DFT results

At the HSE level, AlSrGeCl in P3m1, trigonal shows a net moment of 0.0 μB per atom.
At the r²SCAN level, Li3Cu2As2 in R-3m shows a net moment of 0.0 μB per atom.
At the GGA-PBE level, Na3AgO2 in Ibam shows a net moment of 0.0 μB per atom.
At the GGA-PBE level, PbRh2Li4As in I-42d, tetragonal shows a net moment of 0.0 μB per atom.
According to r2SCAN+rVV10, HgCa2F6 in R-3m, rhombohedral has a net moment of 0.0 μB per atom.
According to r²SCAN, HoAgSe2 in I41md (remark: 4f moments left out) has a net moment of 0.0 μB per atom.
At the r2SCAN+rVV10 level, PdRe2O8 in C2/m shows a net moment of 0.0 μB per atom.
At the r²SCAN level, Ni6Co11Y2 in R-3m, rhombohedral shows a net moment of 1.1 μB per atom.